Simulation summary

r2SCAN meta-GGA run on hexagonal ScHfNi₄Al₂ [P6̄m2] finished: density = 7.439 g/cm^3, ⟨d_NN⟩ = 2.492 Å, cell length a = 4.050 Å, lattice parameter c = 8.050 Å, average distance from the Hf site to its 8 nearest neighbors = 2.675 Å
DFT (PBEsol) run on Hg2SnSiAs4 [Aem2] finished: density = 6.708 g/cm^3, ⟨d_NN⟩ = 2.491 Å, cell length a = 8.406 Å, b = 8.421 Å, lattice parameter c = 11.86 Å